Within PBEsol, MgPd4Zn3 in P4/mmm is found to have a lowest zone-center optical phonon frequency (negative if imaginary) of 107.5 1/cm.